Computed values

| formula | system | method | remark | result |
|---|---|---|---|---|
| freestanding HfO2 membrane with (001) faces and 12 cation layers, derived from the polar oIII polymorph (Pca2_1) | 1 O²⁻ relocated to the positive face from the negative face for every 52 Å², 1 by 2 surface cell, polar direction parallel to c | r2SCAN+rVV10 | not checked against measurements | expansion (+) or contraction (−) of the 1–2 cation layer spacing relative to bulk (numbering starts at the face the polarization points toward) 1.3 %; expansion (+) or contraction (−) of the 2–3 cation layer spacing relative to bulk (numbering starts at the face the polarization points toward) -1.3 %; expansion (+) or contraction (−) of the 3–4 cation layer spacing relative to bulk (numbering starts at the face the polarization points toward) -1.0 %; expansion (+) or contraction (−) of the 4–5 cation layer spacing relative to bulk (numbering starts at the face the polarization points toward) -0.1 %; expansion (+) or contraction (−) of the 5–6 cation layer spacing relative to bulk (numbering starts at the face the polarization points toward) -0.1 %; expansion (+) or contraction (−) of the 6–7 cation layer spacing relative to bulk (numbering starts at the face the polarization points toward) 0.0 % |
| freestanding ZrO2 membrane with (011) faces and 8 cation layers, derived from the polar oIII polymorph (Pca2_1) | polar axis: c, adsorbed HF: 1 per face, cell area: 38 Å² | r2SCAN+rVV10 | not checked against measurements; it may have no barrier to the lower form; only metastable | expansion (+) or contraction (−) of the 1–2 cation layer spacing relative to bulk (numbering starts at the face the polarization points toward) -17.2 %; expansion (+) or contraction (−) of the 2–3 cation layer spacing relative to bulk (numbering starts at the face the polarization points toward) 10.3 %; expansion (+) or contraction (−) of the 3–4 cation layer spacing relative to bulk (numbering starts at the face the polarization points toward) -3.3 %; expansion (+) or contraction (−) of the 4–5 cation layer spacing relative to bulk (numbering starts at the face the polarization points toward) 5.7 %; expansion (+) or contraction (−) of the 5–6 cation layer spacing relative to bulk (numbering starts at the face the polarization points toward) -5.4 %; expansion (+) or contraction (−) of the 6–7 cation layer spacing relative to bulk (numbering starts at the face the polarization points toward) 8.0 % |
| freestanding Hf0.5Zr0.5O2 membrane with (100) faces and 12 cation layers, derived from the polar oIII polymorph (Pca2_1) | spontaneous polarization along c, Hf/Zr/Hf/Zr plane sequence, bare slab | r2SCAN+rVV10 | this method missed its lab check | expansion (+) or contraction (−) of the 1–2 cation layer spacing relative to bulk (numbering starts at the face the polarization points toward) 1.1 %; expansion (+) or contraction (−) of the 2–3 cation layer spacing relative to bulk (numbering starts at the face the polarization points toward) 0.8 %; expansion (+) or contraction (−) of the 3–4 cation layer spacing relative to bulk (numbering starts at the face the polarization points toward) 0.3 %; expansion (+) or contraction (−) of the 4–5 cation layer spacing relative to bulk (numbering starts at the face the polarization points toward) 0.2 %; expansion (+) or contraction (−) of the 5–6 cation layer spacing relative to bulk (numbering starts at the face the polarization points toward) 0.1 %; expansion (+) or contraction (−) of the 6–7 cation layer spacing relative to bulk (numbering starts at the face the polarization points toward) 0.1 % |
| a free-standing (01-12) film of 14 cation layers cut from α (corundum, R-3c) Ga2O3 | indexed on a 5.0 × 5.0 × 13.4 Å cell, bare | r2SCAN+rVV10 | this method missed its lab check | bulk-referenced out-of-plane strain between cation planes 1 and 2 (labeled from the surface, two-face average) -10.0 %; bulk-referenced out-of-plane strain between cation planes 2 and 3 (labeled from the surface, two-face average) 3.1 %; bulk-referenced out-of-plane strain between cation planes 3 and 4 (labeled from the surface, two-face average) -1.1 %; bulk-referenced out-of-plane strain between cation planes 4 and 5 (labeled from the surface, two-face average) 0.0 %; bulk-referenced out-of-plane strain between cation planes 5 and 6 (labeled from the surface, two-face average) -0.1 %; bulk-referenced out-of-plane strain between cation planes 6 and 7 (labeled from the surface, two-face average) 0.0 % |
| a free-standing (100) film of 6 cation layers cut from θ (C2/m) Al2O3 | indexed on a 11.8 × 2.9 × 5.6 Å cell, 2×1 cell, with 2 HF taken up on each face per 33 Å² cell | r2SCAN+rVV10 | not checked against measurements | bulk-referenced out-of-plane strain between cation planes 1 and 2 (labeled from the surface, two-face average) 0.2 %; bulk-referenced out-of-plane strain between cation planes 2 and 3 (labeled from the surface, two-face average) 0.4 %; bulk-referenced out-of-plane strain between cation planes 3 and 4 (labeled from the surface, two-face average) 0.1 % |
| free-standing (01-11) film of 6 cation layers cut from hexagonal (P-3m1) La2O3 | 3.9 × 3.9 × 6.1 Å cell setting, 2×1 lateral supercell, uptake of 1 NH3 per 55 Å² of each surface | r2SCAN+rVV10 | not checked against measurements | bulk-referenced out-of-plane strain between cation planes 1 and 2 (labeled from the surface, two-face average) -0.9 %; bulk-referenced out-of-plane strain between cation planes 2 and 3 (labeled from the surface, two-face average) 1.3 %; bulk-referenced out-of-plane strain between cation planes 3 and 4 (labeled from the surface, two-face average) -0.4 % |
| a free-standing (11-20) film of 10 cation layers cut from wurtzite (P63mc) AlN | with 1 HF taken up on each face per 27 Å² cell | r2SCAN+rVV10 | not checked against measurements | bulk-referenced out-of-plane strain between cation planes 1 and 2 (labeled from the surface, two-face average) -6.0 %; bulk-referenced out-of-plane strain between cation planes 2 and 3 (labeled from the surface, two-face average) 1.2 %; bulk-referenced out-of-plane strain between cation planes 3 and 4 (labeled from the surface, two-face average) -0.3 %; bulk-referenced out-of-plane strain between cation planes 4 and 5 (labeled from the surface, two-face average) 0.1 %; bulk-referenced out-of-plane strain between cation planes 5 and 6 (labeled from the surface, two-face average) 0.0 % |
| free-standing (100) film of 6 cation layers cut from body-centred tetragonal (P42/mnm) GaN | clean slab, indexed to a 5.5 × 5.5 × 3.2 Å bulk cell | r2SCAN+rVV10 | this method missed its lab check | bulk-referenced out-of-plane strain between cation planes 1 and 2 (labeled from the surface, two-face average) -4.2 %; bulk-referenced out-of-plane strain between cation planes 2 and 3 (labeled from the surface, two-face average) -1.0 %; bulk-referenced out-of-plane strain between cation planes 3 and 4 (labeled from the surface, two-face average) -0.5 % |